Calculated properties

GGA-PBEsol run on CdCsKSn [Amm2], neutral Sn vacancy defect (VSn) (site 1 of 2), 32-atom host supercell, chemical potentials taken from the elemental phases (remark: doubtful) finished: formation energy E_f = 1.35 eV
LDA (VWN) run on HfZr2 [P6/mmm], (10-10) surface, film 8.6 angstroms in thickness finished: calculated energy gap = 0.00 eV [observed: bulk HfZr2 (phase not stated): band gap = 0 eV (a metal, no gap)]
DFT-LDA run on S5Se3Sn3Zr [P3m1] finished: calculated max. energy gap near E_F = 0.486 eV, calculated E_LUMO − E_HOMO = 0.486 eV
HSE run on Co2Fe2NiPt [P-3m1], (11-20) surface, film 8.1 angstroms in thickness finished: calculated energy gap = 0.00 eV
GGA-PBEsol run on Co3Fe [R-3m], (11-20) surface, film 7.4 angstroms in thickness (remark: doubtful) finished: D(E) averaged from about 0.2 eV below to about 0.2 eV above E_F = 1.159 states/eV per atom, spin polarisation near the Fermi level = -67.11 %
r²SCAN run on wurtzite InSb, In-site Cd (CdIn), 4.17% Cd substitution finished: calculated E_LUMO − E_HOMO = 0.000 eV
GGA-PBEsol run on CrLaOSe2 [C2/m], Cr-site Pt (PtCr) (12-fold site), 1 out of 6 finished: D(E) averaged from about 0.4 eV below to about 0.4 eV above E_F = 0.190 states/eV per atom, spin polarisation near the Fermi level = 5.94 %, net spin magnetic moment per cell = 15.48 μB, largest on-site spin moment = 2.885 μB
HSE run on Al3CuPd2 [P4/mmm] finished: D(E) averaged from about 0.2 eV below to about 0.2 eV above E_F = 0.216 states/eV per atom
HSE run on AlCa2Zn3 [Cm], (010) surface, film 4.5 angstroms in thickness finished: calculated energy gap = 0.00 eV
rVV10 run on CI2Y2 [R-3m], isolated sheet, 1 ML finished: E_vac − E_CBM = 4.69 eV
HSE run on Ge2Hf2Ni [C2/m], (010) surface, film 5.9 angstroms in thickness finished: vacuum work function = 4.30 eV
WC run on GaNiPdSc [F-43m], Sc-site Hf (HfSc), 1 out of 8 finished: D(E) averaged from about 0.4 eV below to about 0.4 eV above E_F = 0.590 states/eV per atom
HSEsol run on Ba2ZnBiSb [Cmc21] finished: calculated energy gap = 0.45 eV
TASK run on S5Se3 [P1] (remark: doubtful) finished: electron effective mass m* = 0.84 m_0
r²SCAN run on NiBiSe [P213], (001) surface, 9.2 Å film finished: mean NN distance = 2.467 Å, slab thickness d between the centres of the outermost atoms = 7.812 Å, minimum distance between any two atoms = 2.382 Å
GGA-PBEsol run on ZrCrB [P4/nmm], (001) surface, 20.1 Å film finished: D(E) averaged from about 0.2 eV below to about 0.2 eV above E_F = 0.610 states/eV per atom
GGA-PBEsol run on O2Sc2Sn [I4/mmm] (remark: without LO-TO splitting) finished: highest-frequency Γ mode without LO–TO splitting = 623 cm^-1
rev-vdW-DF2 run on Al3La9N2 [P-3m1], Al-site Cd (CdAl) (site 2 of 2), 1 out of 6 (remark: doubtful: it includes the strain energy of another functional's geometry) finished: substitutional energy = 0.17 eV
GGA-PBEsol run on L21 Co2GaMn, Mn-site Cd (CdMn), 1 out of 8 (remark: doubtful) finished: net spin magnetic moment per cell = 28.19 μB
rVV10 run on SSe7TaW3 [P3m1], neutral Ta antisite on the W site (TaW) (site 1 of 3), 36-atom host supercell, chemical potentials taken from the elemental phases finished: formation energy E_f = -0.72 eV
HSEsol run on AuLiS2 [C2/m], (110) surface, film 12.6 angstroms in thickness finished: ionization energy = 5.93 eV
r2SCAN+rVV10 run on CaNiSb2 [P4/nmm] finished: D(E) averaged from about 0.4 eV below to about 0.4 eV above E_F = 0.539 states/eV per atom
r2SCAN+D3(BJ) run on ZrSn4S2Se8 [Cm] finished: cell parameter a = 14.10 Å, b lattice parameter = 3.782 Å, c-axis lattice parameter = 14.50 Å, theoretical density = 5.425 g/cc, mean NN distance = 2.660 Å, angle β between the conventional lattice vectors a and c = 92.82 °
r2SCAN+rVV10 run on AgF8GaNi2 [Cmmm], neutral Ag antisite on the Ni site (AgNi), 24 atoms/cell (remark: doubtful: the moment doesn't fit the electron count, so bands are partly filled on this k-mesh) finished: net spin magnetic moment per cell = 6.118 μB, largest on-site spin moment = 1.774 μB
HSE run on Ge7Rh5 [I4mm], Ge-site Pb (PbGe) (site 1 of 3), 1 out of 21 finished: D(E) averaged from about 0.4 eV below to about 0.4 eV above E_F = 0.309 states/eV per atom
GGA-PBEsol run on Ru2AuAl3, (110) film, about 11 Å thick (on the ordered crystal's own axes) finished: cell parameter a = 4.341 Å, b lattice parameter = 8.865 Å, mean NN distance = 2.539 Å, thickness t measured between outermost atomic centres = 8.921 Å
PET-OMAD-S (machine-learned potential) run on ordered Ga0.2Al0.8As [I-4m2] finished: min. optical phonon freq. at Γ (imag. as negative) = 62.54 cm^-1
GGA-PBEsol run on AlC4TaTi6 [P-6m2], neutral C vacancy defect (VC) (site 2 of 2), 48 atoms/cell finished: D(E) averaged from about 0.4 eV below to about 0.4 eV above E_F = 0.512 states/eV per atom
HSE12s run on B6Co4O13 [I-43m], O-site S (SO) (4-fold site), 1 out of 26 (remark: not the ground state) finished: calculated max. energy gap near E_F = 5.278 eV, calculated E_LUMO − E_HOMO = 5.278 eV, net spin magnetic moment per cell = 24 μB, largest on-site spin moment = 2.705 μB
GGA-PBEsol run on CoIn3Pd12 [P4/mmm], neutral Pd vacancy defect (VPd) (site 3 of 5), 32-atom host supercell, chemical potentials taken from the elemental phases finished: formation energy E_f = 1.30 eV
HSE run on MoOCl3 [C2] finished: calculated E_LUMO − E_HOMO = 1.754 eV, largest on-site spin moment = 0.481 μB
r²SCAN run on CuGaSe3Zn [Cm], (010) surface, film 4.0 angstroms in thickness finished: specific surface energy = 0.33 J/m²